Compound, System, Functional, Remark, Base-10 logarithm of the uptake rate on Cu(111) relative to SiO2 at 150 °C, Base-10 logarithm of the uptake rate on Cu(111) relative to SiO2 at 250 °C, Base-10 logarithm of the uptake rate on Cu(111) relative to SiO2 at 350 °C
bare Cu(111) as against amorphous SiO2 with 4.1 × 10¹⁴ OH/cm², "initial uptake of tetrakis(dimethylamido)zirconium after the inhibitor acetylacetone (enol) (100 Pa; a layer with a one-molecule gap in each cell wherever it stays), precursor at 10 Pa", transition-state theory on rev-vdW-DF2//r2SCAN+rVV10 (no better than guessing on published processes), "this method missed its lab check on sticking probabilities; first steps on ideal surfaces, not a film's selectivity; one patch of a glass that a learned potential made; the slab has a lower form; this approach missed its lab check on selectivity; uptake on Cu(111) may be too high; uptake on SiO2 may be too high", -0.1, -1.1, -2.2